Calculations on the aqueous oxidation of the Si-Si bond of SiH(GeH3)(SiH3)-SiH3 (a cluster model of SiGe) by peracetic acid (3 further explicit waters, etchant at 1 mol/L, one-step oxidation) with B3LYP-D4/C-PCM (remark: this method missed its lab check) yield an increase in Gibbs energy at 25 °C across the pair of points setting the barrier in ωB97M-V of 108.8 kJ mol⁻¹. Calculations on a surface O atom (bonded to H and Si, and to Hf of the adsorbate; donating an H bond to O; level with the adsorbate-free surface's top heavy atom; one of 3 alike) beside intact adsorbed Hf(OMe)4 on OH-covered 4H-SiC (0001) face (one OH per topmost silicon atom) (surface coverage 1.02 nm⁻²) with HSE06 ΔSCF on r2SCAN+rVV10 geometries (remark: its lab check passed, but had no case like this; an idealized termination) yield a binding energy Eb of the oxygen 1s level with respect to the vacuum level of the surface without adsorbates (calibrated to one measured line) of 537.29 eV.